{"compound": "TaNbAl₆", "space_group": "C2/m, No. 12", "method": "LDA", "enthalpy of formation [eV/atom]": -0.38}
{"compound": "MgPtAs₂", "space_group": "R3m, No. 160", "method": "PET-MAD-S 1.6 (machine-learned potential)", "enthalpy of formation [eV/atom]": -0.14}
{"compound": "Sr₂HfRuO₆", "space_group": "P4/mbm, No. 127", "method": "PBEsol", "remark": "doubtful: it includes the strain energy of another functional's geometry", "enthalpy of formation [eV/atom]": -2.67}
{"compound": "CoPtAgAl", "space_group": "F-43m", "method": "AM05", "enthalpy of formation [eV/atom]": -0.19}
{"compound": "β-NiZn", "space_group": "Pm3̄m, No. 221", "method": "r2SCAN", "enthalpy of formation [eV/atom]": -0.24}
{"compound": "As₈Se₉", "space_group": "R3̄m, No. 166", "method": "PBE", "remark": "doubtful: it includes the strain energy of another functional's geometry", "enthalpy of formation [eV/atom]": -0.10}
{"compound": "WSnS3Se", "space_group": "P3m1", "method": "LDA", "enthalpy of formation [eV/atom]": -0.45}
{"compound": "RuCoGeSi", "space_group": "P4mm, No. 99", "method": "PBEsol", "enthalpy of formation [eV/atom]": -0.37}